Computed values

[PET-OMat-S+D3(BJ) (machine-learned potential)] rhombohedral Al4As4InP (space group R3m): lowest zone-centre optic mode frequency (negative when imaginary) = 36.84 cm-1, Tr(κ_L)/3 at 300 K = 16.27 W m⁻¹ K⁻¹, κ_L perpendicular to c at 300 K = 20.84 W m⁻¹ K⁻¹, mean κ_lat of the monoisotopic crystal at T = 300 K = 16.28 W m⁻¹ K⁻¹
[r2SCAN] Cu2CaSnSe3S (space group Cm): avg. NN distance at the Ca site (4 neighbors) = 2.811 angstrom
[N12] tetragonal CuKNa4O2Se (space group P4/mmm), -1.5% uniaxial strain along [001]: static ε_r = 9.0
[HSE12s] tetragonal AgRh2Zr (space group P4/mmm): N(E) within ~0.2 eV of E_F = 0.471 states/eV per atom, mean Fermi speed = 5.063 10⁵ m/s
[HSE06] KNa3O2 (space group P-4m2) (remark: doubtful: it includes the strain energy of another functional's geometry): E_f = -1.11 eV/atom
[HSE06] Mg6IrRh2 (space group P-3m1): calculated band gap = 0.00 eV
[PBEsol] orthorhombic HgLi2S2Se2Si (space group Fmm2): static ε_r = 11.2
[r2SCAN] monoclinic Cd3HgS4Sn4 (space group Cm), +1% uniaxial strain along [001]: N(E) within ~0.4 eV of E_F = 0.197 states/eV per atom